compound, symmetry, case, method, E_vac − EF [eV]
WInO4(010) surface, "Cmmm, No. 65", film thickness 14.1 Å, r²SCAN, 4.4